Calculated properties

Task: estimate the LDA result for HfSi2O6 (Cm) (remark: doubtful: it includes the strain energy of another functional's geometry).
Answer: formation enthalpy -3.19 eV/atom

Task: estimate the r2SCAN+D3(BJ) result for the strontium calcium magnesium oxide Sr2CaMgO4 (I-4m2).
Answer: formation enthalpy -2.95 eV/atom

Q: What does rev-vdW-DF2 give for the indium gallium aluminum antimonide InGa5AlSb7 (R3m) (remark: doubtful: it includes the strain energy of another functional's geometry)?
A: The formation enthalpy is -0.11 eV/atom.

Task: estimate the BLYP result for intermetallic TiTaCd2 (P4/mmm) (remark: doubtful: it includes the strain energy of another functional's geometry).
Answer: formation enthalpy 0.23 eV/atom

Task: estimate the TPSS result for Al6P5Sb (P3m1).
Answer: formation enthalpy -0.51 eV/atom

Task: estimate the MACE-MPA-0 (machine-learned potential) result for Co4PtAl5 (P4/mmm).
Answer: formation enthalpy -0.67 eV/atom

Task: estimate the OFR2 result for intermetallic Ta3FeRh2 (P4/mmm).
Answer: formation enthalpy -0.31 eV/atom

Q: What does r2SCAN give for Sn3Ge5 (R3m)?
A: The formation enthalpy is 0.09 eV/atom.

Q: What does r2SCAN give for K2NaCuF6 elpasolite?
A: The formation enthalpy is -2.60 eV/atom.

Q: What does SevenNet-l3i5 (machine-learned potential) give for NaLaHfSnO6 (R3)?
A: The formation enthalpy is -2.70 eV/atom.

Q: What does mBEEF give for Gd4O4SeS (C2/m)?
A: The formation enthalpy is -3.32 eV/atom.

Q: What does PET-OMat-S (machine-learned potential) give for the sodium strontium lanthanum selenide NaSr2LaSe4 (P2/m)?
A: The formation enthalpy is -1.89 eV/atom.

Task: estimate the r2SCAN result for Ga2InNSb2 (Imm2).
Answer: formation enthalpy -0.12 eV/atom

Task: estimate the RPA@r2SCAN result for Al2ZnGeN4 (I-4).
Answer: formation enthalpy -0.95 eV/atom

Q: What does r2SCAN give for the zinc silver silicide Zn5AgSi (P4/mmm)?
A: The formation enthalpy is 0.08 eV/atom.

Task: estimate the HSE06 result for intermetallic CaZnAgIn (F-43m).
Answer: formation enthalpy -0.28 eV/atom